At the harmonic transition-state theory on RPBE//rev-vdW-DF2 level, *CH3C(O)CHCHCHC + *O → *CH2C(O)CHCHCHC + *OH on Rh(211) (remark: the barrier may be too low, as DFT didn't follow the whole path) shows a log10(kf/s⁻¹) at 200 °C, per site at unit coverages of -3.3, a log10(kf/s⁻¹) at 300 °C, per site at unit coverages of -0.6, a log10(kf/s⁻¹) at 400 °C, per site at unit coverages of 1.4 and a log10 kb (s⁻¹ per site, unit coverages) at 300 °C of 1.5. According to LAK on r²SCAN geometries, heavily tellurium-doped 4H-SiC (P6_3mc) with 0.781% silicon-site substitution (3.8×10²⁰ cm⁻³) (ordered neutral h-site dopants, 4 C neighbors, undoped-host lattice (r2SCAN), site sym. 3m, w/o SOC) (remark: not checked against measurements; another form is close in energy, and other methods may prefer it; other states lie between the host-like edges) has a calculated ΔEg on doping (host-like band edges) of 0.008 eV. At the r²SCAN ΔSCF on r²SCAN+rVV10 geometries level, an N atom (in C5H15N2Si; bonded to 2 C and Si) of reacted SiMe2(NMe2)2 (split into C5H15N2Si (on Mo) and CH3 (on Mo)) on bare Mo(110) (coverage 0.89 per nm²) (remark: not checked against measurements; other products may be lower) shows an initial-state part of the N 1s shift (relative to N bonded to 2 C and Si in gaseous SiMe2(NMe2)2, after adding the adsorbate-free surface's work function) of 1.40 eV. At the hybrid DFT (HSE06) level, hydrogen interstitial close to the amorphous Hf0.5Zr0.5O2/amorphous SiO2 interface (4.5 Å inside a-Hf0.5Zr0.5O2 from interface 1, coordinated by 1 O (q = +2) or by 1 Hf and 1 Zr (q = -2)) (remark: one site in one model; a metastable level; the glass itself may hold the carrier; the H stays a proton, with its electrons on the stack's own atoms; this method missed its lab check; includes rebonding) shows a vertical defect level above the valence band edge of amorphous Hf0.5Zr0.5O2, charge state 0 to +1 of 3.55 eV, a relaxation energy after the vertical transition from charge 0 to +1 of 1.72 eV and a 1D configuration coordinate offset ΔQ, charge states +1/0 of 7.4 amu^½ Å. According to ωB97M-V//ωB97X-D3(BJ), the gas-phase dissociative electron attachment e⁻ + P(OH)3 → P(OH)2⁻ (as loosely held pieces) + OH (remark: not checked against measurements; a ground state's spin is unsure) has a thermochemical threshold at 0 K of 4.01 eV. According to hybrid DFT (HSE06), the H_i–H_i pair in HZO (HfZrO4) [Pc] (polar orthorhombic phase, Hf and Zr in alternate (001) planes, charge -1, spin 1/2, about C1 symmetry, nucleus: Zr with 1 H at 2.10 Å and 7 O at 2.10 to 2.37 Å, with the most spin) (remark: hardly checked against measurements for such a metal; this charge is never the stable one; much of the isotropic part may be the PAW potential's error; the isotropic part is numerically unsure by about 3 MHz; the orbital term is left out, and may be large; the isotropic part lacks core polarization) has a ⁹¹Zr Fermi contact term A_iso of 28.5 MHz. According to HSE06 on r²SCAN geometries, an In atom (bonded to 5 O at 2.04 to 2.24 Å) in a-In–Ga–Zn–O with cation ratio In:Ga:Zn = 1:2:1 (pristine, quenched model 1) (remark: such values missed their lab check, which had only other elements; a learned potential made the glass) has a ¹¹⁵In quadrupole coupling C_Q (eQV_zz/h) of -396 MHz. According to DFT (r2SCAN), an O atom (bonded to 4 In; 2.77 Å from the defect) at an O vacancy (charge 0; the missing O was bonded to 3 In; nearest metals In at 1.7 Å, In at 2.0 Å, In at 2.1 Å, In at 3.7 Å and In at 3.7 Å) in amorphous In-Ga oxide (In:Ga = 3:1) (remark: such values missed their lab check; a learned potential made the glass; the structure isn't a minimum in HSE06; it may ionize in a larger cell) has a C_Q(¹⁷O) of -2.80 MHz and an EFG asymmetry parameter η of 0.40. At the r²SCAN+rVV10 level, SiMe3(NMe2) adsorbed on amorphous Al2O3 with 7.2 F per nm² (coverage 0.90 per nm², intact) (remark: one small patch, and a learned potential made the glass; the surface is metastable, as it has a lower form; a bond of the surface opens) shows an E_def(surface) of 1.07 eV, an adsorbate preparation energy of 0.42 eV, an interaction energy of the strained adsorbate and surface in the distortion/interaction analysis of -3.39 eV and an E_ads,nl (nonlocal dispersion part of the adsorption energy) of -0.49 eV. At the DFT (r2SCAN) level, a Zn atom (bonded to 4 O; 3.88 Å from the defect) (the higher in shift of 2 such) at an O vacancy holding one H (charge -1; as H on metal; the missing O was bonded to 1 In and 3 Ga; nearest metals Ga at 2.0 Å, Ga at 2.2 Å, Ga at 2.5 Å, In at 2.5 Å and In at 2.9 Å) in amorphous InGaZnO4 (remark: not checked against measurements; a learned potential made the glass; metals trap two of the electrons, and in HSE06 such forms are almost never as stable as charge +1; without the cell's charged background, about 0.2 eV higher per unit of positive charge; with the core hole its sign may differ) shows a Zn 1s BE shift (initial state only) vs. mean Zn BE of the defect-free film of 0.10 eV and a Zn 1s BE shift (initial state only, same atom, defective minus pristine) of -0.01 eV. According to r²SCAN+rVV10, rutile TiO2 with 1 Gd for Ti and 1 interstitial H in 8 formula units (lowest arrangement found, stress-free, space group P1) (remark: not checked against measurements) has an average Ti–ligand bond length of 1.933 Å, a minimum Ti bond distance d_min of 1.831 Å, an effective CN of Ti atoms of 5.3, a largest deviation of Ti from its ideal lattice site of 0.31 Å, an average Gd–ligand bond length of 2.237 Å and a minimum Gd bond distance d_min of 2.193 Å. At the r²SCAN ΔSCF on r²SCAN+rVV10 geometries level, a C atom (in a molecule with no bond to the surface; bonded to H and 2 O) of intact adsorbed HCOOH on amorphous Si3N4 (NH2: 4.3 nm⁻², NH: 4.3 nm⁻²) (adsorbed at an areal density of 0.86/nm²) (remark: not checked against measurements; one small patch, and a learned potential made the glass; the surface is metastable, as it has a lower form) shows an initial-state part of the C 1s shift (relative to C bonded to H and 2 O in gaseous HCOOH) of -1.05 eV. According to PBE0-D3(BJ), gaseous ZrF3(OH) has a Zr-L bond length (L bound through F) of 1.901 Å, a Zr-L bond length (L bound through O) of 1.897 Å, a q(Zr) of the central atom, IAO of 1.90 e and a net atomic charge of the central zirconium atom by Bader partitioning of 2.76 e. According to RPBE on rescaled r²SCAN geometries, a free-standing (010) slab, 0.73 nm thick, of titanium monosilicide (TiSi) [Pnma] (number of atomic layers: 4, T: 300 K, transport axis: [001]) (remark: not checked against measurements; very sensitive to the Fermi level) has a ballistic conductance per unit width at E − EF = -0.2 eV of 3.31 G₀/nm, a ballistic conductance per unit width at E − EF = -0.1 eV of 3.64 G₀/nm, a ballistic conductance per unit width at E − EF = +0.1 eV of 3.92 G₀/nm and a ballistic conductance per unit width at E − EF = +0.2 eV of 3.95 G₀/nm. At the ωB97M-V//ωB97X-D3(BJ) level, gaseous SiF2(NMe2) (name: (dimethylamido)difluorosilicon) (remark: not checked against measurements) shows a vertical IE of 8.17 eV, a first adiabatic ionization energy of 7.01 eV, a vertical electron affinity of 0.96 eV, an EA (adiabatic) of 1.88 eV and a VDE (anion) of 2.73 eV. According to HSE06-D3(BJ)//r²SCAN+rVV10, the reaction H(g) + H* → H2(g) (abstraction by a radical) at a surface C atom on H-covered 4H-SiC(000-1) (surface supercell of 0.98 nm²) (remark: r2SCAN+rVV10 missed its lab check on barriers) has a forward reaction barrier from the adsorbed state of 0.13 eV, a transition state energy with respect to the isolated reactants of 0.15 eV, an Eb,rev referenced to the adsorbed products of 0.31 eV and an overall reaction barrier, maximum energy rise from any state to a subsequent state, including product desorption of 0.15 eV.